Computed values

Crystal	Symmetry	Case	Functional	Remark	Result
HgVO$_3$	P-1	nanosheet, 1 layer	PET-OMat-S+D3(BJ) (machine-learned potential)	doubtful: it relaxed to a cell whose proportions differ from the given one's by over 8%	cleaving energy 0.8 J/m^2
RbZnAuTe2	Cmme	-	PBEsol+D3	doubtful: it includes the strain energy of another functional's geometry	formation energy per atom -0.5 eV per atom
FeCoHfSi2	I-4m2	-	DFT (r2SCAN)	-	formation energy per atom -0.6 eV per atom
zinc-blende GaAs	F-43m	Ti substituting for Ga, 1 in 16	DFT (PBEsol)	-	total spin moment per cell 0.960 μB; maximum local spin moment 0.706 μB
In5P4As	R-3m	(11-20) surface, 3.9 Å film	PET-MAD-S 1.6 (machine-learned potential)	-	specific surface energy 0.5 J/m^2
ZrTi2In5	I4/mmm	(100) surface, 6.4 Å film	hybrid DFT (HSE06)	-	D(E) averaged from about 0.2 eV below to about 0.2 eV above E$_F$ 0.700 states/eV per atom
Ga2Al2N3P	Cmm2	Er substituting for Al, 1 in 8	DFT (PBEsol)	-	total spin moment per cell 3 μB; maximum local spin moment 2.776 μB
Tl5Br4I	I4/mmm	(110) surface, 10.0 Å film	DFT (PBEsol)	-	valence band maximum below the vacuum level 5.1 eV